First-principles data

formula, case, theory, remark, result
Ga₂O₃ in the amorphous phase, "Ga atom (neighbours O at 1.84, 1.84, 1.89, 2.00 and 2.11 Å; nearest metal Ga at 2.96 Å), quenched, defect-free, sample ID 7", HSE06 ΔSCF on r2SCAN geometries, not checked against measurements; a learned potential made the glass, Ga 2p core-level shift (CLS) from the mean Ga binding energy in the pristine film 0.07 eV
amorphous In-Ga-Zn-O (In:Ga:Zn = 5:1:3), metal with a share of the trapped electrons at an O vacancy (charge 0), HSE06 ΔSCF on r2SCAN geometries, not checked against measurements; a learned potential made the glass, "Ga 2p XPS binding-energy shift from the element's average in the defect-free film (mean over 5 Ga-occupied sites) -0.38 eV; Ga 2p CLS (min. of 5 Ga sites, site BE minus average Ga BE in the defect-free film) -0.85 eV; Ga 2p core-level shift (CLS) from the mean Ga 2p BE of the defect-free film, maximum across the 5 sites that are Ga 0.00 eV; site-to-site variation (1σ) in the Ga 2p core-level shift across the 5 sites where the atom in question is Ga 0.38 eV"